Calculations on a sheet of ZrTiSe2Te2 (Pm) (1 layer) with HISS yield a work function of 5.04 eV.
Calculations on a (11-20)-oriented surface of Nb2CN (P3m1) (7.7 Å thick film) with DFT-HSE06 yield a work function of 3.58 eV.
With BLYP, we obtain for the (11-20) surface of Cu2AsCl (P3m1) (8.3 Å film) a work function of 5.06 eV.
With DFT-r2SCAN, we obtain for a (001)-oriented surface of Ta5W6Mo (Immm) (6.8 Å thick film) a work function of 4.83 eV.
Calculations on a (110)-oriented surface of Au3Cu2 (I4/mmm) (6.0 Å thick film) with BEEF-vdW yield a work function of 5.16 eV.
With mBEEF, we obtain for a (11-20)-oriented surface of RbCrSe2 (P-3m1) (3.8 Å thick film) (remark: doubtful) a work function of 3.46 eV.
With DFT (LDA), we obtain for a (10-11)-oriented surface of AlB2 (aluminum diboride) (P6/mmm) (6.1 Å thick film) a work function of 4.72 eV.
With r²SCAN+SOC, we obtain for a (100)-oriented surface of BaGa2Si2 (Cmcm) (8.5 Å thick film) a work function of 3.31 eV.
Calculations on a (100)-oriented film of KAgF5 (~13 Å thick, indexed on the ordered crystal's axes, outermost F replaced by Cl) with DFT (LDA) yield a work function of 8.26 eV.
Calculations on a (11-20)-oriented surface of InAuSb2 (P3m1) (4.3 Å thick film) with PBEsol+D3(BJ) yield a work function of 4.67 eV.
Calculations on a (110)-oriented film of WIr (≈8-Å-thick layer, film plane {100} in the underlying cubic frame, outermost Ir exchanged for Co) with mBEEF (remark: doubtful) yield a work function of 4.19 eV.
Calculations on a (10-10)-oriented surface of Ca3Ag3As2Sb (P-62m) (18.7 Å thick film) with DFT-r2SCAN (remark: doubtful) yield a work function of 2.15 eV.
With DFT-HSE06, we obtain for a (101)-oriented film of Y5RuAg4 (~10 Å thick, indexed on the ordered crystal's axes, outermost Ag replaced by Cu) a work function of 3.46 eV.
Calculations on a (100)-oriented surface of Mn2ZrWO8 (Cmmm) (9.7 Å thick film) with r²SCAN+rVV10 (remark: not the ground state) yield a work function of 5.81 eV.
With DFT (LDA), we obtain for a (110)-oriented surface of Y4AgIn (P4/mmm) (5.0 Å thick film) a work function of 2.80 eV.
Calculations on the (101) surface of Nb8Au (I4/mmm) (12.7 Å film) with DFT-PBEsol yield a work function of 3.73 eV.
Calculations on the (11-20) surface of SrAuAg2 (R3m) (4.7 Å film) with DFT (LDA) (remark: doubtful) yield a work function of 3.97 eV.
With vdW-DF3-opt1, we obtain for a (110)-oriented surface of RuRhAlSi (F-43m) (10.4 Å thick film) a work function of 5.09 eV.
Calculations on a (110)-oriented surface of TaRh2Al (P4/mmm) (4.1 Å thick film) with DFT-r2SCAN yield a work function of 4.50 eV.
Calculations on a (110)-oriented surface of Sc5Pd4Al (P4/mmm) (9.3 Å thick film) with DFT-PBEsol yield a work function of 3.68 eV.
With DFT-PBEsol, we obtain for a (311)-oriented surface of Cu3Sn (Pm-3m) (10.3 Å thick film) a work function of 4.50 eV.
With DFT-PBEsol, we obtain for a (100)-oriented surface of LaAg2Zn2 (I4/mmm) (4.3 Å thick film) a work function of 3.82 eV.
With MS0, we obtain for the (100) surface of LaNbPO (P4/nmm) (10.0 Å film) a work function of 3.32 eV.
With MS-PBEl, we obtain for a (010)-oriented surface of HfPdSb (Pnma) (10.9 Å thick film) a work function of 4.06 eV.